{"compound": "cubic Lu2RuZn", "space_group": "Fm-3m", "method": "r2SCAN", "ρph(300 K) along the best-conducting direction (r2SCAN) [uOhm cm]": 15.95}
{"compound": "Heusler LiAg2In", "method": "r2SCAN", "ρph(300 K) along the best-conducting direction (r2SCAN) [uOhm cm]": 7.60, "ratio of the largest to the smallest principal resistivity calculated with r2SCAN": 1, "Ziman resistivity ρe-ph at T = 77 K (r²SCAN) [uOhm cm]": 1.62, "phonon-limited (1/ρ)(dρ/dT) at T = 300 K from r2SCAN [% per K]": 0.35, "Drude momentum relaxation time at T = 300 K calculated with r²SCAN [fs]": 9.3, "Drude plasma frequency calculated with r2SCAN [eV]": 8.32}
{"compound": "cubic CaRhH3", "space_group": "Pm-3m", "method": "r2SCAN", "ρph(300 K) along the best-conducting direction (r2SCAN) [uOhm cm]": 1.93, "ratio of the largest to the smallest principal resistivity calculated with r2SCAN": 1, "Ziman resistivity ρe-ph at T = 77 K (r²SCAN) [uOhm cm]": 0.14, "temperature coefficient of the phonon-limited resistivity at 300 K [% per K]": 0.724, "Drude momentum relaxation time at T = 300 K calculated with r²SCAN [fs]": 66.2, "Drude plasma frequency calculated with r2SCAN [eV]": 6.19}
{"compound": "tetragonal Mg2Rh4TlSn", "space_group": "P4/mmm", "method": "r2SCAN", "ρph(300 K) along the best-conducting direction (r2SCAN) [uOhm cm]": 4.45, "ratio of the largest to the smallest principal resistivity calculated with r2SCAN": 1.02, "Ziman resistivity ρe-ph at T = 77 K (r²SCAN) [uOhm cm]": 0.72, "phonon-limited (1/ρ)(dρ/dT) at T = 300 K from r2SCAN [% per K]": 0.36, "Drude relaxation time at 300 K [fs]": 57.9, "Drude plasma frequency calculated with r2SCAN [eV]": 4.33}
{"compound": "tetragonal HfTiZn2Al4", "space_group": "P4/mmm", "method": "r2SCAN", "ρph(300 K) along the best-conducting direction (r2SCAN) [uOhm cm]": 6.13, "ratio of the largest to the smallest principal resistivity calculated with r2SCAN": 1.27, "Ziman resistivity ρe-ph at T = 77 K (r²SCAN) [uOhm cm]": 0.73, "phonon-limited (1/ρ)(dρ/dT) at T = 300 K from r2SCAN [% per K]": 0.395, "Drude momentum relaxation time at T = 300 K calculated with r²SCAN [fs]": 24.9, "Drude plasma frequency calculated with r2SCAN [eV]": 5.24}
{"compound": "Heusler MgPd2In", "method": "r2SCAN", "ρph(300 K) along the best-conducting direction (r2SCAN) [uOhm cm]": 6.18, "ratio of the largest to the smallest principal resistivity calculated with r2SCAN": 1, "resistivity due to phonon scattering at 77 K, calculated with Ziman's formula [uOhm cm]": 1.27, "phonon-limited (1/ρ)(dρ/dT) at T = 300 K from r2SCAN [% per K]": 0.346, "Drude momentum relaxation time at T = 300 K calculated with r²SCAN [fs]": 12.4, "Drude plasma frequency calculated with r2SCAN [eV]": 8.00}
{"compound": "NiPtZn2", "space_group": "I4/mmm", "method": "r2SCAN", "ρph(300 K) along the best-conducting direction (r2SCAN) [uOhm cm]": 2.69, "ratio of the largest to the smallest principal resistivity calculated with r2SCAN": 1.83, "Ziman resistivity ρe-ph at T = 77 K (r²SCAN) [uOhm cm]": 0.67, "phonon-limited (1/ρ)(dρ/dT) at T = 300 K from r2SCAN [% per K]": 0.355, "Drude relaxation time at 300 K [fs]": 27.5, "Drude plasma frequency calculated with r2SCAN [eV]": 6.79}
{"compound": "Pd3Hg", "space_group": "I4/mmm", "method": "r2SCAN", "ρph(300 K) along the best-conducting direction (r2SCAN) [uOhm cm]": 7.38, "ratio of the largest to the smallest principal resistivity calculated with r2SCAN": 1.5, "resistivity due to phonon scattering at 77 K, calculated with Ziman's formula [uOhm cm]": 1.57, "phonon-limited (1/ρ)(dρ/dT) at T = 300 K from r2SCAN [% per K]": 0.35, "Drude momentum relaxation time at T = 300 K calculated with r²SCAN [fs]": 27.8, "Drude plasma frequency calculated with r2SCAN [eV]": 4.60}
{"compound": "tetragonal Ti2Tc", "space_group": "I4/mmm", "method": "r2SCAN", "ρph(300 K) along the best-conducting direction (r2SCAN) [uOhm cm]": 43.55, "ratio of the largest to the smallest principal resistivity calculated with r2SCAN": 1.45, "Ziman resistivity ρe-ph at T = 77 K (r²SCAN) [uOhm cm]": 6.57, "phonon-limited (1/ρ)(dρ/dT) at T = 300 K from r2SCAN [% per K]": 0.369, "Drude momentum relaxation time at T = 300 K calculated with r²SCAN [fs]": 4.6, "Drude plasma frequency calculated with r2SCAN [eV]": 4.70}
{"compound": "NaCa2Cu3Sb3", "space_group": "P-6m2", "method": "r2SCAN", "ρph(300 K) along the best-conducting direction (r2SCAN) [uOhm cm]": 12.08, "ratio of the largest to the smallest principal resistivity calculated with r2SCAN": 73.94, "Ziman resistivity ρe-ph at T = 77 K (r²SCAN) [uOhm cm]": 3.18, "phonon-limited (1/ρ)(dρ/dT) at T = 300 K from r2SCAN [% per K]": 0.356, "Drude momentum relaxation time at T = 300 K calculated with r²SCAN [fs]": 24.9, "Drude plasma frequency calculated with r2SCAN [eV]": 3.31}
{"compound": "cubic MgIr2Si", "space_group": "Fm-3m", "method": "r2SCAN", "ρph(300 K) along the best-conducting direction (r2SCAN) [uOhm cm]": 6.21, "ratio of the largest to the smallest principal resistivity calculated with r2SCAN": 1, "Ziman resistivity ρe-ph at T = 77 K (r²SCAN) [uOhm cm]": 0.97, "phonon-limited (1/ρ)(dρ/dT) at T = 300 K from r2SCAN [% per K]": 0.37, "Drude momentum relaxation time at T = 300 K calculated with r²SCAN [fs]": 48.1, "Drude plasma frequency calculated with r2SCAN [eV]": 4.05}
{"compound": "rhombohedral Ni3Be2Si3", "space_group": "R3m", "method": "r2SCAN", "ρph(300 K) along the best-conducting direction (r2SCAN) [uOhm cm]": 8.43, "ratio of the largest to the smallest principal resistivity calculated with r2SCAN": 1.54, "Ziman resistivity ρe-ph at T = 77 K (r²SCAN) [uOhm cm]": 0.80, "phonon-limited (1/ρ)(dρ/dT) at T = 300 K from r2SCAN [% per K]": 0.424, "Drude momentum relaxation time at T = 300 K calculated with r²SCAN [fs]": 14.6, "Drude plasma frequency calculated with r2SCAN [eV]": 5.92}
{"compound": "tetragonal ThSbAs", "space_group": "P4/nmm", "method": "r2SCAN", "ρph(300 K) along the best-conducting direction (r2SCAN) [uOhm cm]": 13.05, "ratio of the largest to the smallest principal resistivity calculated with r2SCAN": 2.39, "Ziman resistivity ρe-ph at T = 77 K (r²SCAN) [uOhm cm]": 2.94, "phonon-limited (1/ρ)(dρ/dT) at T = 300 K from r2SCAN [% per K]": 0.35, "Drude relaxation time at 300 K [fs]": 12.3, "Drude plasma frequency calculated with r2SCAN [eV]": 4.96}
{"compound": "orthorhombic LiCa2PtN2", "space_group": "Pmmm", "method": "r2SCAN", "ρph(300 K) along the best-conducting direction (r2SCAN) [uOhm cm]": 1.35, "ratio of the largest to the smallest principal resistivity calculated with r2SCAN": 250.65, "Ziman resistivity ρe-ph at T = 77 K (r²SCAN) [uOhm cm]": 0.45, "phonon-limited (1/ρ)(dρ/dT) at T = 300 K from r2SCAN [% per K]": 0.447, "Drude momentum relaxation time at T = 300 K calculated with r²SCAN [fs]": 73.5, "Drude plasma frequency calculated with r2SCAN [eV]": 4.12}
{"compound": "hexagonal La2Al2I", "space_group": "P6_3/mmc", "method": "r2SCAN", "ρph(300 K) along the best-conducting direction (r2SCAN) [uOhm cm]": 23.05}
{"compound": "tetragonal TcOsAl2", "space_group": "P4/mmm", "method": "r2SCAN", "ρph(300 K) along the best-conducting direction (r2SCAN) [uOhm cm]": 16.05, "ratio of the largest to the smallest principal resistivity calculated with r2SCAN": 9.98, "Ziman resistivity ρe-ph at T = 77 K (r²SCAN) [uOhm cm]": 2.90, "phonon-limited (1/ρ)(dρ/dT) at T = 300 K from r2SCAN [% per K]": 0.382, "Drude momentum relaxation time at T = 300 K calculated with r²SCAN [fs]": 14.6, "Drude plasma frequency calculated with r2SCAN [eV]": 3.83}
{"compound": "rhombohedral Sc5N4S", "space_group": "R-3m", "method": "r2SCAN", "ρph(300 K) along the best-conducting direction (r2SCAN) [uOhm cm]": 21.88, "ratio of the largest to the smallest principal resistivity calculated with r2SCAN": 2.42, "Ziman resistivity ρe-ph at T = 77 K (r²SCAN) [uOhm cm]": 1.12, "phonon-limited (1/ρ)(dρ/dT) at T = 300 K from r2SCAN [% per K]": 0.486, "Drude momentum relaxation time at T = 300 K calculated with r²SCAN [fs]": 15.1, "Drude plasma frequency calculated with r2SCAN [eV]": 3.45}
{"compound": "orthorhombic HfGe", "space_group": "Cmcm", "method": "r2SCAN", "ρph(300 K) along the best-conducting direction (r2SCAN) [uOhm cm]": 22.99, "ratio of the largest to the smallest principal resistivity calculated with r2SCAN": 1.38, "Ziman resistivity ρe-ph at T = 77 K (r²SCAN) [uOhm cm]": 4.54, "phonon-limited (1/ρ)(dρ/dT) at T = 300 K from r2SCAN [% per K]": 0.36, "Drude momentum relaxation time at T = 300 K calculated with r²SCAN [fs]": 13.0, "Drude plasma frequency calculated with r2SCAN [eV]": 3.78}
{"compound": "rhombohedral Th2CP", "space_group": "R-3m", "method": "r2SCAN", "ρph(300 K) along the best-conducting direction (r2SCAN) [uOhm cm]": 46.71, "ratio of the largest to the smallest principal resistivity calculated with r2SCAN": 1.02, "Ziman resistivity ρe-ph at T = 77 K (r²SCAN) [uOhm cm]": 5.88, "phonon-limited (1/ρ)(dρ/dT) at T = 300 K from r2SCAN [% per K]": 0.388, "Drude momentum relaxation time at T = 300 K calculated with r²SCAN [fs]": 6.6, "Drude plasma frequency calculated with r2SCAN [eV]": 3.97}
{"compound": "tetragonal YbRu2P2", "space_group": "I4/mmm", "method": "r2SCAN", "ρph(300 K) along the best-conducting direction (r2SCAN) [uOhm cm]": 8.26}
{"compound": "hexagonal SrCo2Al9", "space_group": "P6/mmm", "method": "r2SCAN", "ρph(300 K) along the best-conducting direction (r2SCAN) [uOhm cm]": 8.10}
{"compound": "cubic Ta3Sb", "space_group": "Pm-3n", "method": "r2SCAN", "ρph(300 K) along the best-conducting direction (r2SCAN) [uOhm cm]": 63.55}
{"compound": "ZrMoP", "space_group": "P-62m", "method": "r2SCAN", "ρph(300 K) along the best-conducting direction (r2SCAN) [uOhm cm]": 33.53}
{"compound": "LiSrGa3", "space_group": "R-3m", "method": "r2SCAN", "ρph(300 K) along the best-conducting direction (r2SCAN) [uOhm cm]": 32.17, "ratio of the largest to the smallest principal resistivity calculated with r2SCAN": 2.33, "Ziman resistivity ρe-ph at T = 77 K (r²SCAN) [uOhm cm]": 7.24, "phonon-limited (1/ρ)(dρ/dT) at T = 300 K from r2SCAN [% per K]": 0.356, "Drude momentum relaxation time at T = 300 K calculated with r²SCAN [fs]": 10.3, "Drude plasma frequency calculated with r2SCAN [eV]": 3.46}